C4H10N4Si (space group P2_1) by r²SCAN+rVV10 shifted to the HSE06 gap -> refractive index in the long-wavelength limit 1.59, high-frequency dielectric constant 2.52, n(589 nm) 1.60, birefringence Δn at long wavelengths 0.144, double refraction for 589 nm light 0.153, Abbe number (ν_d) 52
Ag2ZnZr2F14 (space group C2/m) by DFT (r2SCAN) -> silver 4d occupation number per atom 9.3, occupied Ag 4d band center relative to the valence band maximum -2.05 eV, zinc 3d occupation number per atom 10, occupied Zn 3d band center relative to the valence band maximum -3.11 eV, zirconium 4d occupation number per atom 1.5, occupied Zr 4d band center relative to the valence band maximum -4.24 eV
12R-Rb2LiFeF6 (space group R-3m) by hybrid DFT (HSE06) -> calculated direct band gap 4.84 eV
HfPt5Si (space group P4/mmm) by DFT (r2SCAN) -> ΔH_f -1.03 eV atom⁻¹
CeO8Sr6 (space group Fm-3m) by DFT (r2SCAN) -> average QTAIM charge of Sr 1.56 e, average QTAIM charge of Ce 2.22 e, average QTAIM charge of O -1.45 e
Co2PS3 (space group P2_1) by DFT (r2SCAN) -> Bader volume averaged over Co sites 9.7 Å3, Bader volume averaged over P sites 14.5 Å3, Bader volume averaged over S sites 15.9 Å3
Ti4NiSb2 (space group I4/mcm) by DFT (r2SCAN) -> ΔH_f -0.52 eV atom⁻¹
As2BaCa2O8 (space group R-3) by DFT (r2SCAN) -> oxygen 2p occupation number per atom 5.1, occupied O 2p band center relative to the valence band maximum -1.80 eV
La2P3Rh4Sn (space group P-4m2) by DFT (r2SCAN) -> Bader volume averaged over La sites 20.0 Å3, Bader volume averaged over Rh sites 18.0 Å3, Bader volume averaged over Sn sites 17.7 Å3, Bader volume averaged over P sites 16.9 Å3
AlCuSe4Sn (space group I-4) by r²SCAN+rVV10 -> ΔH_f -0.60 eV atom⁻¹
YScRh (space group P21/m) by DFT (r2SCAN) -> yttrium 4d occupation number per atom 2.0, E_F-referenced center of mass of the occupied Y 4d partial DOS -1.79 eV, scandium 3d occupation number per atom 1.8, E_F-referenced center of mass of the occupied Sc 3d partial DOS -1.98 eV, rhodium 4d occupation number per atom 8.4, E_F-referenced center of mass of the occupied Rh 4d partial DOS -2.68 eV
LuPS4 (space group P21/c) by r²SCAN+rVV10 -> hole DOS effective mass 2.2 mₑ, valence-band effective DOS at 300 K 8.3e+19 cm^-3, energy offset between the first and second valence bands 0.12 eV